Computed values

* cobalt triantimonide [No. 204]: Slack's formula on r2SCAN+rVV10's elastic constants lattice thermal conductivity at 300 K from the Slack model 11.33 W/mK; vs experimental value: thermal conductivity 10 W/(m K) (skutterudite, 298 K)
* Mn3AlC [No. 221]: r²SCAN rigidity modulus 78 GPa, Young modulus 192 GPa
* Sc6SbSe4 [No. 63]: GGA-PBEsol E_form -1.44 eV per atom
* HgTeSe2 [No. 12]: HSE06+D3 E_form -0.13 eV per atom
* Y16Mg3Ni4Al [No. 160]: r²SCAN E_form -0.22 eV per atom
* Mg5Te4S [No. 119], gap: G0W0, wavelength: 589, thickness: 500: r²SCAN theoretical Kane energy at the minimum direct band gap 3.61 eV
* Cu2BeSiTe4 [No. 82]: r2SCAN with independent particles and HSE06's gap, where absorption reaches 1 per μm (remark: by direct transitions alone, 0.54 eV above the indirect gap) photon energy at which the absorption coefficient reaches 1 μm⁻¹ 2.02 eV
* CdSnBiSb [No. 160]: r2SCAN+rVV10 total magnetic moment per atom 0.00 μB per atom
* sodium tellurate(IV) [No. 14]: DD-r2SCANH with spin-orbit coupling theoretical bandgap 5.72 eV
* Y4N3 [No. 166]: r²SCAN average volume per atom 17.4 Å³/atom
* (111)-oriented MnAu5 surface [No. 59]: r²SCAN work function φ 4.52 eV
* TiTa2O6 [No. 2], non-spin-polarized: r²SCAN calculated density 8.21 g/cm³, crystal binding energy relative to isolated atoms 7.22 eV per atom, electronic density of states at the Fermi level N(E_F) 0.234 per eV per atom
* CaZnSeS [P3m1]: r²SCAN theoretical bandgap 2.13 eV
* CdAlBiTe [No. 160]: HSE06 theoretical smallest direct gap 0.58 eV, bandgap calculated with spin–orbit coupling (SOC) 0.00 eV, calculated density 5.90 g/cm³, formation energy with respect to competing phases 4 meV atom⁻¹
* V2O5 [C2/m]: r2SCAN+D4 largest longitudinal-mode acousto-optic figure of merit 90.89 10⁻¹⁵ s³/kg, Brillouin figure (n⁷p²/ρv)_max 1441.6 10⁻⁹ m² s/kg, pressure coefficient of the mean refractive index 36.31 10⁻³ per GPa, max. stress optical coefficient (SOC) 25.9 per TPa
* (0001)-oriented Sc6OsO12 surface [No. 148]: r²SCAN E_vac − E_VBM 5.42 eV